Simulation summary

According to PBEsol, BaSrZrTiO₆ (space group F-43m, No. 216) has a Debye temperature (elastic) of 583.8 K.

At the r2SCAN level, Sn₃SeTe₂(0 1 0) (space group C2/m, No. 12) (6.6 Å film) shows a γ_surf of 0.46 J m-2.

At the HSE06 level, silicon on the phosphorus site (next to 1 Al and 3 Ga) in GaAl₂P₃ (space group P3m1, No. 156) (16.7% Si) shows a calculated energy gap between occupied and unoccupied states of 0.000 eV.

At the PBE level, WGeSi(1 1 0) (space group I4mm, No. 107) (6.9 Å film) shows a work function of 4.21 eV.

According to PET-OMAD-S (machine-learned potential), the (100) surface of Nb2CN (space group Imm2) (6.0 Å film) has a γ_surf of 2.80 J m-2.

At the PBEsol level, GeSiCSn(11-20) (space group P3m1, No. 156) (3.7 Å film) shows a ⟨dNN⟩ of 1.996 angstrom, an extent of the slab's atomic coordinates along the surface normal of 2.920 angstrom and a minimum nearest-neighbour distance of 1.776 angstrom.

At the PBE level, YCoC₂(0 1 0) (space group Amm2, No. 38) (6.8 Å film) shows a work function of 4.08 eV.

According to LDA, Sb substituting for Se in W2S3Se (space group P-3m1) (1 in 6) has a calculated maximum bandgap in the neighbourhood of the Fermi energy of 0.614 eV and a calculated energy gap between occupied and unoccupied states of 0.000 eV.

According to PBE, ordered Hf₀.₅Zr₀.₅N (space group C2/m, No. 12) has a lowest Γ-point phonon frequency excluding acoustic modes (imaginary reported as negative) of 116.6 cm^-1.

At the WC level, Co₂NiSi₆(0 0 1) (space group Immm, No. 71) (11.2 Å film) (remark: doubtful: it includes the strain energy of another functional's geometry) shows a γ_surf of 1.96 J m-2.

At the GFN1-xTB (tight binding) level, Si7Ge2C2Sn3 (space group Cm) shows a cell volume per atom of 20.3 Å³/atom.

According to HSE06@PBE, ZnSiN₂(11-20) (space group P3m1, No. 156) (4.6 Å film) has a calculated electronic band gap of 2.46 eV.

At the r2SCAN level, N substituting for S (site 3 of 3) in Al2S3 (space group Cc) (1 in 18) (remark: doubtful: it includes the strain energy of another functional's geometry) shows a ΔE_sub of 2.48 eV.

According to HSE06, Mg₃Zn₄CdS₈ (space group Pm, No. 6) (remark: doubtful: it includes the strain energy of another functional's geometry) has a mixing energy relative to Mg₃Zn₅S₈ and Mg₃Cd₅S₈ in the Pm structure of 5.030 meV/atom.

According to PBE, GeSc₂Te₄(1 0 0) (space group I-4m2, No. 119) (8.9 Å film) has an electron affinity of 4.16 eV.

At the SCAN level, LiPdGa₂ (space group Fm-3m, No. 225) shows a density of states N(E) averaged over approximately EF ± 0.4 eV of 0.218 states/eV per atom.